First-principles data

reaction Mo(PhEt)2* + O* → Mo(cyclo[C(CHCH3)CHCHCHCHCH])(PhEt)* + OH* on Mo(110), PhEt: ethylbenzene by rev-vdW-DF2 -> C-H distance in the transition state (breaking bond) 1.47 Å, H-O distance in the transition state (forming bond) 1.20 Å, magnitude of the transition state's imaginary frequency (rigid slab) 1217 cm-1, net Bader charge on the adsorbate in the transition state -1.60 e, zero-point correction to the forward barrier -0.13 eV
cyclo[C(CH)CCCCHCH]* + * → cyclo[C(C)CCCCHCH]* + H* over Ru(10-15) by rev-vdW-DF2 -> C-H distance in the transition state (breaking bond) 1.59 Å, magnitude of the transition state's imaginary frequency (rigid slab) 826 cm-1, net Bader charge on the adsorbate in the transition state -1.29 e, zero-point correction to the forward barrier -0.12 eV